Computed values

- tetragonal MoCr$_4$Ge$_3$ in I4/mcm, tetragonal: DFT-PBE lattice constant a 9.484 Å, lattice constant c 4.954 Å
- trigonal In$_4$AsSb$_3$ in P3m1, trigonal: DFT-PBE density of states within about 0.2 eV of the Fermi level 0.036 states/eV per atom